First-principles data

| crystal | system | theory | remark | result |
|---|---|---|---|---|
| the gas-phase protolysis Cu(hfac)(cod) + CH3OH → Cu(CH3O)(cod) + Hhfac | Hhfac: hexafluoroacetylacetone (enol), cod: 1,5-cyclooctadiene, hfac: hexafluoroacetylacetonate | ωB97M-V//ωB97X-D3(BJ) | this method missed its lab check on transition metals' reaction enthalpies | Δ_rH(298 K) 149.4 kJ mol⁻¹; ΔG of reaction at 100 °C and 1 bar 138.0 kJ mol⁻¹; ΔG of reaction at 200 °C and 1 bar 134.7 kJ mol⁻¹; ΔG of reaction at 300 °C and 1 bar 131.3 kJ mol⁻¹; ΔG of reaction at 400 °C and 1 bar 128.0 kJ mol⁻¹ |
| gas-phase reaction WCl5F + HF → WCl4F2 + HCl | - | PW6B95-D3(BJ)//ωB97X-D3(BJ) | the same calculation in ωB97M-V missed its lab check on transition metals' reaction enthalpies | Δ_rH(298 K) -28.5 kJ mol⁻¹ |
| the gas-phase ligand exchange W(CH3)2F4 + Al(CH3)3 → W(CH3)3F3 + Al(CH3)2F | - | PBE0-D3(BJ)//ωB97X-D3(BJ) | not checked against measurements | Δ_rH(298 K) -45.9 kJ mol⁻¹ |
| gas-phase oxidative addition Rh(C2H4)(acac) + N2H4 → Rh(C2H4)(acac)(NH2)2 | acac: acetylacetonate | ωB97M-V//ωB97X-D3(BJ) | this method missed its lab check on transition metals' reaction enthalpies | Δ_rH(298 K) -97.2 kJ mol⁻¹; ΔG of reaction at 100 °C and 1 bar -33.8 kJ mol⁻¹; ΔG of reaction at 200 °C and 1 bar -17.0 kJ mol⁻¹; ΔG of reaction at 300 °C and 1 bar -0.4 kJ mol⁻¹; ΔG of reaction at 400 °C and 1 bar 15.8 kJ mol⁻¹ |
| gas-phase reaction Si(CH3)4 + CH3CH2OH → Si(CH3)3(OCH2CH3) + CH4 | - | ωB97M-V//ωB97X-D3(BJ) | - | Δ_rH(298 K) -109.7 kJ mol⁻¹; ΔG of reaction at 100 °C and 1 bar -106.1 kJ mol⁻¹; ΔG of reaction at 200 °C and 1 bar -104.1 kJ mol⁻¹; ΔG of reaction at 300 °C and 1 bar -102.0 kJ mol⁻¹; ΔG of reaction at 400 °C and 1 bar -99.6 kJ mol⁻¹ |
| gas-phase reaction PtF6 + N2H4 → Pt(NH2NH)F5 + HF | - | PBE0-D3(BJ)//ωB97X-D3(BJ) | the same calculation in ωB97M-V missed its lab check on transition metals' reaction enthalpies; a species has a lower, rearranged form; strong spin-orbit coupling is left out | Δ_rH(298 K) -325.1 kJ mol⁻¹ |
| gas-phase ligand-exchange reaction MoHF5 + BH3 → MoH2F4 + BH2F | - | r2SCAN-D4//ωB97X-D3(BJ) | not checked against measurements; a species has a lower, rearranged form | Δ_rH(298 K) -74.5 kJ mol⁻¹ |
| gas-phase ligand exchange WH2Cp2 + Al(C2H5)3 → WH(C2H5)Cp2 + AlH(C2H5)2 | - | PW6B95-D3(BJ)//ωB97X-D3(BJ) | not checked against measurements | Δ_rH(298 K) 59.6 kJ mol⁻¹ |
| the gas-phase ligand exchange Mo(CH2CHCH2)Cp(CO)2 + TiCl4 → MoCpCl(CO)2 + Ti(CH2CHCH2)Cl3 | - | ωB97M-V//ωB97X-D3(BJ) | not checked against measurements | Δ_rH(298 K) 134.5 kJ mol⁻¹; ΔG of reaction at 100 °C and 1 bar 117.0 kJ mol⁻¹; ΔG of reaction at 200 °C and 1 bar 112.8 kJ mol⁻¹; ΔG of reaction at 300 °C and 1 bar 108.6 kJ mol⁻¹; ΔG of reaction at 400 °C and 1 bar 104.4 kJ mol⁻¹ |
| gas-phase reaction WO(NH2)F3 + NH3 → WO(NH2)2F2 + HF | - | ωB97M-V//ωB97X-D3(BJ) | this method missed its lab check on transition metals' reaction enthalpies | Δ_rH(298 K) 41.9 kJ mol⁻¹; ΔG of reaction at 100 °C and 1 bar 47.1 kJ mol⁻¹; ΔG of reaction at 200 °C and 1 bar 48.3 kJ mol⁻¹; ΔG of reaction at 300 °C and 1 bar 49.3 kJ mol⁻¹; ΔG of reaction at 400 °C and 1 bar 50.2 kJ mol⁻¹ |
| the gas-phase oxidative addition Ru(CH2CHCH2)2 + SiH2Cl2 → Ru(CH2CHCH2)2(SiH2Cl)Cl | - | r2SCAN-D4//ωB97X-D3(BJ) | the same calculation in ωB97M-V missed its lab check on transition metals' reaction enthalpies; a species has a lower, rearranged form | Δ_rH(298 K) -122.5 kJ mol⁻¹ |
| insertion reaction ScCl3 + SiHCl → Sc(SiHCl2)Cl2 in the gas phase | - | CCSD(T)//ωB97X-D3(BJ) | the same calculation in ωB97M-V missed its lab check on transition metals' reaction enthalpies; a species has a lower isomer; the bond is only partly broken in the product | Δ_rH(298 K) -126.2 kJ mol⁻¹ |
| gas-phase reaction GeH2(OCH3)2 + CH3OH → GeH(OCH3)3 + H2 | - | r2SCAN-D4//ωB97X-D3(BJ) | - | Δ_rH(298 K) -42.2 kJ mol⁻¹ |
| the gas-phase protolysis Ti(N(CH3)2)2Cl2 + N2H4 → Ti(N(CH3)2)(NH2NH)Cl2 + HN(CH3)2 | - | ωB97M-V//ωB97X-D3(BJ) | this method missed its lab check on transition metals' reaction enthalpies | Δ_rH(298 K) -24.7 kJ mol⁻¹; ΔG of reaction at 100 °C and 1 bar -23.0 kJ mol⁻¹; ΔG of reaction at 200 °C and 1 bar -23.0 kJ mol⁻¹; ΔG of reaction at 300 °C and 1 bar -23.1 kJ mol⁻¹; ΔG of reaction at 400 °C and 1 bar -23.2 kJ mol⁻¹ |
| gas-phase reaction VCl4 + HCOOH → V(HCOO)Cl3 + HCl | - | r2SCAN-D4//ωB97X-D3(BJ) | the same calculation in ωB97M-V missed its lab check on transition metals' reaction enthalpies | Δ_rH(298 K) 16.4 kJ mol⁻¹ |
| gas-phase reaction In(CH3O)F2 + CH3OH → In(CH3O)2F + HF | - | PBE0-D3(BJ)//ωB97X-D3(BJ) | - | Δ_rH(298 K) 26.3 kJ mol⁻¹ |
| homogeneous gas reaction MoOCl4 + HCOOH → Mo(HCOO)(OH)Cl4 (addition route) | - | PW6B95-D3(BJ)//ωB97X-D3(BJ) | not checked against measurements; a species has a lower, rearranged form | Δ_rH(298 K) 76.9 kJ mol⁻¹ |
| insertion reaction Pt(CH3)2(CO)2 + SiHCl → Pt(SiHClCH3)(CH3)(CO)2 in the gas phase | - | PBE0-D3(BJ)//ωB97X-D3(BJ) | the same calculation in ωB97M-V missed its lab check on transition metals' reaction enthalpies | Δ_rH(298 K) -300.9 kJ mol⁻¹ |
| gas-phase ligand-exchange reaction InF3 + SiH2Cl2 → InHF2 + SiHCl2F | - | PW6B95-D3(BJ)//ωB97X-D3(BJ) | not checked against measurements | Δ_rH(298 K) -128.5 kJ mol⁻¹ |
| the gas-phase protolysis SnCl2 + (CH3)2NNH2 → Sn(CH3N(CH3)NH)Cl + HCl | - | CCSD(T)//ωB97X-D3(BJ) | - | Δ_rH(298 K) 60.4 kJ mol⁻¹ |
| gas-phase ligand exchange PtH(MeCp)(CH3)2 + AlH3 → PtH2(MeCp)(CH3) + AlH2(CH3) | - | PBE0-D3(BJ)//ωB97X-D3(BJ) | not checked against measurements | Δ_rH(298 K) -66.4 kJ mol⁻¹ |
| gas-phase ligand-exchange reaction SiH(OCH3)3 + AlH3 → SiH2(OCH3)2 + AlH2(CH3O) | - | CCSD(T)//ωB97X-D3(BJ) | not checked against measurements | Δ_rH(298 K) -18.2 kJ mol⁻¹ |
| vapor-phase conversion of NbF5 to Nb(CH3C(O)O)F4 by protonolysis with CH3C(O)OH (byproduct HF) | - | r2SCAN-D4//ωB97X-D3(BJ) | the same calculation in ωB97M-V missed its lab check on transition metals' reaction enthalpies | Δ_rH(298 K) -2.1 kJ mol⁻¹ |
| the gas-phase ligand exchange Ti(N(CH3)2)4 + BCl3 → Ti(N(CH3)2)3Cl + BCl2N(CH3)2 | - | PBE0-D3(BJ)//ωB97X-D3(BJ) | not checked against measurements | Δ_rH(298 K) -174.0 kJ mol⁻¹ |